We ran MACE-MPA-0 (machine-learned potential) on Sc2Se in P4/nmm and found that its E_form is -1.0 eV atom⁻¹.
We ran HSE on LuGaSe₂ in R3̄m and found that its E_form is -1.4 eV atom⁻¹.
When InAl₂As₂Sb in P3m1 is calculated with r²SCAN, the E_form is -0.4 eV atom⁻¹.
When NbRh in P4/mmm is calculated with RPA@r2SCAN, the E_form is -0.4 eV atom⁻¹.
We ran r²SCAN on ZrTaAs₂ in P6̄m2 and found that its E_form is -0.8 eV atom⁻¹.
We ran HSE on ZnRh₂Pt in I4/mmm (remark: doubtful: it includes the strain energy of another functional's geometry) and found that its E_form is -0.3 eV atom⁻¹.
We ran GGA-PBEsol on CrIr2 in C2/m and found that its E_form is -0.1 eV atom⁻¹.
When SnSSe in Cc is calculated with r²SCAN, the E_form is -0.4 eV atom⁻¹.
When Al2PAs in P21/m is calculated with MS2 (remark: doubtful: it includes the strain energy of another functional's geometry), the E_form is -0.4 eV atom⁻¹.
We ran optB88-vdW on Ga₅P₄Sb in I4̄m2 and found that its E_form is -0.3 eV atom⁻¹.
We ran MACE-MPA-0 (machine-learned potential) on Ti₃Ni in P4/mmm and found that its E_form is -0.2 eV atom⁻¹.
When Li₄Sr₃SnPbN₆ in Cm is calculated with r²SCAN, the E_form is -0.4 eV atom⁻¹.
We ran DFT-LDA on Zn2SnSiAs3P in P1 (remark: doubtful: it includes the strain energy of another functional's geometry) and found that its E_form is -0.2 eV atom⁻¹.
When Ti6Mn3TlIn2 in Cmmm is calculated with GGA-PBEsol (remark: doubtful: it relaxed to a cell whose proportions differ from the given one's by over 8%), the E_form is -0.2 eV atom⁻¹.
We ran r²SCAN on LiMn2IO6 in R3 and found that its E_form is -1.4 eV atom⁻¹.
We ran MS1 on Sn2Ge3Se2TeS2 in Cm (remark: doubtful: it includes the strain energy of another functional's geometry) and found that its E_form is -0.2 eV atom⁻¹.
When In₃Ga₂P₂Sb₃ in R3m is calculated with GGA-PBEsol, the E_form is -0.1 eV atom⁻¹.
We ran GGA-PBEsol on SrCuAg in P6̄m2 and found that its E_form is -0.1 eV atom⁻¹.
When CuNCO in Cmcm is calculated with HSE06+D3(BJ), the E_form is 0.4 eV atom⁻¹.
We ran PET-OMAD-S (machine-learned potential) on TaNbCuAl₃ in R3m and found that its E_form is -0.4 eV atom⁻¹.
When K₂LaBiS₄ in P2/m is calculated with DFT-LDA, the E_form is -1.5 eV atom⁻¹.
We ran r²SCAN on BaLaMg2 in P4/mmm and found that its E_form is 0.0 eV atom⁻¹.
We ran r²SCAN on BaSrMg₄Ag₆ in P6/mmm and found that its E_form is -0.2 eV atom⁻¹.
When Y₃Al₄Ge₂ in P6̄2m is calculated with r²SCAN, the E_form is -0.7 eV atom⁻¹.
We ran RPA@r2SCAN on CaCu2S2 in P-3m1 and found that its E_form is -1.2 eV atom⁻¹.
When InAl₃P₂Sb₂ in Cm is calculated with PBEsol+SOC (remark: doubtful: it includes the strain energy of another functional's geometry), the E_form is -0.2 eV atom⁻¹.
We ran HSE on Cd₂Pb₂PSb₃ in C2 and found that its E_form is 0.0 eV atom⁻¹.
When HfSn₂Se₆ in C2/m is calculated with r2SCAN+rVV10, the E_form is -0.8 eV atom⁻¹.
When Sr₃BaS₄ in Cmmm is calculated with SCAN+rVV10, the E_form is -2.5 eV atom⁻¹.
We ran rev-vdW-DF2 on Ti₂TaCd in Fm3̄m (remark: doubtful: it includes the strain energy of another functional's geometry) and found that its E_form is 0.1 eV atom⁻¹.
We ran GGA-PBEsol on TiRu₂RhAl₂ in P4mm and found that its E_form is -0.8 eV atom⁻¹.
We ran vdW-DF-cx on Sc3Cu2Al in P4/mmm (remark: doubtful: it includes the strain energy of another functional's geometry) and found that its E_form is -0.3 eV atom⁻¹.